| Formula | Symmetry | System | Functional | Remark | Result |
|---|---|---|---|---|---|
| AuSn8Sb | C222 | +1.5% biaxial strain in the (001) plane | LDA | - | computed band gap 0.00 eV |
| GeTi3O8 | #160 | (0001)-plane biaxial strain: +1.2% | PBEsol | - | volume 23.6 Å³ per atom |
| Zr2S2SeTe | - | free-standing 2D crystal | PBE | doubtful: the gap is so narrow that the bands may be inverted | mean electron mass 0.46 electron masses |
| InGa2AlO6 | #8 | under uniaxial strain of +1% in the [010] direction | HSE06@PBE | - | computed band gap 3.97 eV |